Computed values

rev-vdW-DF2 gives HCOOH* decomposition to HCOO* + H* over Rh(211) in the presence of coadsorbed ethylcyclopentadienyl (EtCp) at 1.7 nm⁻² (cell cross-section 1.78 nm^2) (remark: this method missed its lab check on clean surfaces' barriers; any barrier to entering the layer is left out) an energy of the transition state relative to the gas-phase reactant of -0.75 eV.
RPBE//rev-vdW-DF2 gives SiHCl₃(a) → SiHCl₂(a) + Cl(a) on Ti₅Si₃(0001)-Si/Ti (remark: the saddle has no imaginary mode on a rigid slab; the program warned about an electronic state; the barrier may be too low, as DFT didn't follow the whole path; it probably has a faster way to split) an energy of the transition state relative to the gas-phase reactant of -1.23 eV.
r2SCAN+rVV10//rev-vdW-DF2 gives the reaction (CH3)3CNH2* → CH3C(CH2)(CH3)NH2* + H* on Ir(111) precovered with 1.9 hfac per nm² (1.61 nm² cell, hfac: hexafluoroacetylacetonate) (remark: the same calculation in rev-vdW-DF2 missed its lab check on clean surfaces' barriers; any barrier to entering the layer is left out) an energy of the transition state relative to the gas-phase reactant of -1.84 eV.
r2SCAN+rVV10//rev-vdW-DF2 predicts that the splitting of surface-bound CH₃CH(CH₃)OH into surface-bound CH₃C(CH₃)OH and H on the ruthenium (0001) surface already carrying 1.9 cyclopentadienyl ligands per square nanometer (cell cross-section 1.59 nm^2) (remark: the same calculation in rev-vdW-DF2 missed its lab check on clean surfaces' barriers; any barrier to entering the layer is left out) has an energy of the transition state relative to the gas-phase reactant of 0.09 eV.
optB88-vdW//rev-vdW-DF2 gives the reaction MoCp2Cl2* → Mo(cyclo[CCHCHCHCH])CpCl2* + H* on Mo(110) precovered with 11.4 H per nm² (1.75 nm² cell) (remark: the same calculation in rev-vdW-DF2 missed its lab check on clean surfaces' barriers; any barrier to entering the layer is left out) an energy of the transition state relative to the gas-phase reactant of -1.28 eV.
rev-vdW-DF2 predicts that the reaction Ni(iPr-amd)2* → Ni(iPr-amd)* + iPr-amd* on Al/Ni-terminated NiAl(110) precovered with 1.8 CH3CH(CH2)CH3 per nm² (1.64 nm² cell, iPr-amd: N,N'-diisopropylacetamidinate) (remark: this method missed its lab check on clean surfaces' barriers; the barrier may be far too high, as the path may not begin at the reactant's lowest pose; the surface itself rearranges; the layer rearranges into a higher form than its reference, and a lower one may exist; any barrier to entering the layer is left out) has an energy of the transition state relative to the gas-phase reactant of -0.17 eV.
RPBE//rev-vdW-DF2 gives the reaction Si3H8* → SiH3SiH2* + SiH3* on Ni/Si-terminated NiSi(111) precovered with 8.6 CO per nm² (1.16 nm² cell) (remark: the barrier may be too high, as the path starts above the reactants' lowest state; the surface itself rearranges; the layer rearranges into a higher form than its reference, and a lower one may exist) an energy of the transition state relative to the gas-phase reactant of 4.64 eV and an energy of the transition state less that on the clean surface, both relative to the gas of 3.49 eV.
RPBE//rev-vdW-DF2 predicts that the reaction Hf(CH3O)(MeCp)2(CH3)* → Hf(CH3O)(MeCp)(CH3)* + (MeCp)* on Si-terminated HfSi(210) (axes b < c < a) (remark: DFT didn't follow the whole path) has an energy of the transition state relative to the gas-phase reactant of 1.30 eV.
r2SCAN+rVV10//rev-vdW-DF2 gives MoO₂Cl₂* dissociation into MoOCl₂* and O* on the Si-terminated (112) surface of tetragonal MoSi₂ with 8.1 preadsorbed Cl atoms per nm² (cell cross-section 1.24 nm^2) (remark: the same calculation in rev-vdW-DF2 missed its lab check on clean surfaces' barriers; the layer has a lower arrangement that the search missed; the surface itself rearranges; the layer rearranges into a higher form than its reference, and a lower one may exist; may include a further rebuilding of the surface; any barrier to entering the layer is left out) an energy of the transition state relative to the gas-phase reactant of -1.27 eV.
RPBE//rev-vdW-DF2 gives the reaction CoCp2* → Co(Cp)* + (Cp)* on Co/Si-terminated CoSi(100) precovered with 20.5 Co per nm² (1.56 nm² cell) (remark: may include the slab's own magnetism; the path may rise further; only an estimate, as no saddle converged) an energy of the transition state relative to the gas-phase reactant of 1.40 eV.
rev-vdW-DF2 gives the reaction AlH3(N(CH3)3)* → AlH3* + N(CH3)3* on Al/Ir-terminated IrAl(110) precovered with 3.9 Al per nm² (cell cross-section 1.02 nm^2) (remark: this method missed its lab check on clean surfaces' barriers; the barrier may be far too high, as the path may not begin at the reactant's lowest pose; only an estimate, as no saddle converged) an energy of the transition state relative to the gas-phase reactant of -1.13 eV and an energy of the transition state less that on the clean surface, both relative to the gas of 1.64 eV.
r2SCAN+rVV10//rev-vdW-DF2 gives the reaction Ru(Me-amd)2(CO)2* → Ru(Me-amd)(CO)2* + Me-amd* on Al-terminated RuAl(100) precovered with 13.6 H per nm² (1.61 nm² cell, Me-amd: N,N'-dimethylacetamidinate) (remark: the same calculation in rev-vdW-DF2 missed its lab check on clean surfaces' barriers; the barrier may be far too high, as the path may not begin at the reactant's lowest pose; any barrier to entering the layer is left out; DFT didn't follow the whole path) an energy of the transition state relative to the gas-phase reactant of -2.55 eV.
r2SCAN+rVV10//rev-vdW-DF2 gives the surface reaction SiF₄* → SiF₃* + F* over Si-terminated Mo₃Si(110) with a preadsorbed F density of 14.8 per nm² (cell cross-section 1.35 nm^2) (remark: the same calculation in rev-vdW-DF2 missed its lab check on clean surfaces' barriers; the layer has a lower arrangement that the search missed; the barrier may be too high, as the path starts above the reactants' lowest state; the surface itself rearranges; counts from the reactant's rearranged layer; the top may be too high, as its layer is in a higher form than the reactant's; may include a further rebuilding of the surface) an energy of the transition state relative to the gas-phase reactant of 2.16 eV and an energy of the transition state less that on the clean surface, both relative to the gas of 1.64 eV.
r2SCAN+rVV10//rev-vdW-DF2 gives the reaction H2* → 2 H* on Si-terminated TaSi2(10-12) precovered with 15.7 H per nm² (cell cross-section 1.53 nm^2) (remark: the same calculation in rev-vdW-DF2 missed its lab check on clean surfaces' barriers; the layer has a lower arrangement that the search missed; the surface itself rearranges; counts from the reactant's rearranged layer; the search may have missed a lower arrangement of the layer; DFT didn't follow the whole path) an energy of the transition state relative to the gas-phase reactant of 0.90 eV.
r2SCAN+rVV10//rev-vdW-DF2 gives the reaction SiH3Cl* → SiH3* + Cl* on Ni-terminated δ-Ni2Si(100) (axes b < a < c) precovered with 2.9 PF3 per nm² (1.05 nm² cell) (remark: the same calculation in rev-vdW-DF2 missed its lab check on clean surfaces' barriers; the barrier may be too high, as the path starts above the reactants' lowest state; the layer rearranges into a higher form than its reference, and a lower one may exist) an energy of the transition state relative to the gas-phase reactant of -1.16 eV and an energy of the transition state less that on the clean surface, both relative to the gas of 0.34 eV.
rev-vdW-DF2 predicts that the reaction AlH(CH3)2* → Al(CH3)2* + H* on Al/Rh-terminated RhAl(110) precovered with 7.9 CH3 per nm² (1.01 nm² cell) (remark: this method missed its lab check on clean surfaces' barriers; the surface itself rearranges; the layer rearranges into a higher form than its reference, and a lower one may exist; any barrier to entering the layer is left out) has an energy of the transition state relative to the gas-phase reactant of -0.22 eV.
optB88-vdW//rev-vdW-DF2 predicts that the reaction SiH₃N(CH₃)₂* → N(CH₃)₂* + SiH₃* on Si-terminated CoSi₂(111) precovered with 3.6 CO per nm² (cell cross-section 1.12 nm^2) (remark: the same calculation in rev-vdW-DF2 missed its lab check on clean surfaces' barriers; a lower path may have been missed; any barrier to entering the layer is left out) has an energy of the transition state relative to the gas-phase reactant of -0.33 eV.
RPBE//rev-vdW-DF2 gives the reaction Al(iPr-amd)(C2H5)2* → Al(iPr-amd)(C2H5)* + C2H5* on Al/Cu-terminated η2-CuAl(001) (axes b < c < a) (iPr-amd: N,N'-diisopropylacetamidinate) (remark: the barrier may be too low, as DFT didn't follow the whole path; the top lies below the separated reactants or products) an energy of the transition state relative to the gas-phase reactant of 1.12 eV.
r2SCAN+rVV10//rev-vdW-DF2 gives AlH(CH₃)₂* dissociation to Al(CH₃)₂* and H* on the Al/Sc-terminated Al₃Sc(111) surface at a preadsorbed Cl coverage of 8.6 nm⁻² (cell cross-section 1.16 nm^2) (remark: the same calculation in rev-vdW-DF2 missed its lab check on clean surfaces' barriers; the saddle has no imaginary mode on a rigid slab; the layer rearranges into a higher form than its reference, and a lower one may exist; any barrier to entering the layer is left out) an energy of the transition state relative to the gas-phase reactant of -1.37 eV.
rev-vdW-DF2 predicts that the reaction Ti(N(CH3)2)2Cl2* → Ti(N(CH3)2)Cl2* + N(CH3)2* on Si-terminated C54-TiSi2(111) precovered with 8.8 Cl per nm² (cell cross-section 1.36 nm^2) (remark: this method missed its lab check on clean surfaces' barriers; the surface itself rearranges; counts from the reactant's rearranged layer; the top may be too high, as its layer is in a higher form than the reactant's; the search may have missed a lower arrangement of the layer; may include a further rebuilding of the surface; DFT didn't follow the whole path) has an energy of the transition state relative to the gas-phase reactant of 3.18 eV.